Computed values

Within PBEsol+SOC, Li₂ReBr₆ (P3̄1m, #162) (remark: not the ground state) is found to have a highest spin magnetic moment among all atomic sites of 2.182 μB and a highest atom-resolved orbital moment mL in absolute value of 0.023 μB. Within HSEsol, Sc₂Ni₉Ga (P4/mmm, #123) (-1.2% biaxial strain parallel to (001)) is found to have a calculated band gap of 0.00 eV.